Simulation summary

Compound	Symmetry	Case	Functional	Remark	Result	experiment
AgInO(AsO4)	P21/m	-	r2SCAN+rVV10	-	density 6.29 g/cm³; energy above competing phases 74 meV/atom; cohesive energy 4.12 eV/atom	-
Fe4Co3NiSi16	P4/mmm	-	DFT-r2SCAN	-	formation energy -0.25 eV/atom	-
monoclinic SrCrCoPdP3	P2_1/m	-	DFT-r2SCAN	-	net magnetic moment 0.48 μB/atom	-
triclinic Y2Zn2TaN5 (yttrium zinc tantalum nitride)	P1	-	DFT-r2SCAN	-	volume 13.4 Å³/atom	-
Fe4W2O9	C2	-	r2SCAN+U	the magnetic order is undecided	net magnetic moment 0.00 μB/atom	-
triclinic MoH2F8	P1	temperature: 150, phases: crystal	r2SCAN+rVV10	-	volume of the crystal at 150 K, by ab initio dynamics 12.70 Å³ per atom	-
monoclinic SnGeTe2 (110) surface	Pm	-	r2SCAN+rVV10	-	surface energy 0.32 J/m2	-
monoclinic Mn2W2O9 (manganese tungsten oxide)	C2/c	-	DFT-r2SCAN	-	formation energy -2.19 eV/atom	-
orthorhombic YMn2CmO3Te2	C222	-	DFT-HSE06	-	mean altermagnetic splitting in HSE06 0.159 eV	-
cubic Cd8O7Te (210) surface	Fm-3m	-	DFT-r2SCAN	perhaps lowered by a distortion	surface energy 0.20 J/m2	-
SrY2Te4	Pnma	-	r2SCAN+rVV10	-	density 5.40 g/cm³; energy above competing phases -3 meV/atom; cohesive energy 4.74 eV/atom	-
tetragonal Sr2Co2N3 (strontium cobalt nitride)	P-4m2	-	DFT-r2SCAN	-	largest atomic moment 1.70 μB; magnetisation 0.00 T; size of the spin polarisation at Fermi level 0.00 %; lead of parallel spins over the best other order -159.5 meV per magnetic atom	-
tetragonal BaCuFeO3 (barium copper iron oxide)	P4/nmm	-	r2SCAN+U	-	volume 14.2 Å³/atom	-
rhombohedral Co-Cu compound Co2Cu3	R-3m	-	DFT-r2SCAN	-	formation energy 0.06 eV/atom	-
wurtzite beryllium oxide	P6_3mc	-	derived from diffusion Monte Carlo on cohesion (with LDA's fixed nodes) and from the RPA on formation and cohesion (on r2SCAN's orbitals)	-	shortfall of the RPA's cohesive energy 0.19 eV per atom	-
triclinic CuFeO2 (cuprous ferrite)	P-1	-	r2SCAN+U	-	theoretical least direct gap 0.78 eV	-
trigonal Hf-Zr-Ta-Fe compound Hf2ZrTaFe8	P3m1	-	DFT-r2SCAN	-	density 10.35 g/cm³; energy above competing phases 19 meV/atom; cohesive energy 5.49 eV/atom; states at Fermi level 0.58 per eV per atom	-
BiCu3Fe4O12	Im-3	(111) surface	DFT-r2SCAN	-	surface energy 1.20 J/m2	-
trigonal Ta-Ir-Cu compound Ta9Ir2Cu (10-10) surface	P-3c1	-	DFT-r2SCAN	-	surface energy 2.86 J/m2	-
Ba3(AsO4)2	R-3m	-	DFT-r2SCAN	-	net magnetic moment 0.00 μB/atom	-
monoclinic LiMg2CoFeS5	C2	-	DFT-r2SCAN	-	bulk modulus 57 GPa	-
tetragonal TlRuO4 (thallium ruthenium oxide)	P4_2/mmc	-	DFT-r2SCAN	-	largest atomic moment 0.66 μB; magnetisation 0.00 T; size of the spin polarisation at Fermi level 0.00 %; lead of parallel spins over the best other order -45 meV per magnetic atom	-
NiCoMnMo4B7N7SeS7Br3Cl3	P-3	-	r2SCAN+rVV10	-	shear modulus 31 GPa; Young's modulus 80 GPa	-
cubic Os2VGe (osmium vanadium germanide)	Fm-3m	-	DFT-r2SCAN	-	bulk modulus 292 GPa	-
rhombohedral Mn-Co-Ni-Al compound MnCoNi5Al3	R3m	-	DFT-r2SCAN	-	formation energy -0.45 eV/atom	-
wurtzite-derived β-copper gallium oxide	-	-	DFT-r2SCAN	-	formation energy -1.34 eV/atom	-
tetragonal Ba2HfOS3	P4/nmm	-	DFT-r2SCAN	-	formation energy -2.41 eV/atom	-
FeBe3H4	P-43m	-	DFT-PBEsol	-	volume 8.9 Å³/atom	-
orthorhombic B2O3 (boron oxide)	Cmcm	-	r2SCAN+rVV10	-	density 2.44 g/cm³; cohesive energy 6.77 eV/atom	B2O3 (amorphous, vitreous): density = 1.844 g/cm³ (298 K); B2O3 (phase not stated): cohesive energy = 3145.7 kJ/mol (298 K, enthalpy of atomisation at 298.15 K)
tetragonal LiCaP (lithium calcium phosphide)	P4/nmm	-	LAK	-	volume 19.2 Å³/atom	-
orthorhombic Ti13Ga3B20 (titanium gallium boride)	Pmmm	-	DFT-r2SCAN	-	formation energy -0.97 eV/atom	-
tetragonal Ba5CAs2	I4/m	-	DFT-r2SCAN	-	volume 37.2 Å³/atom	-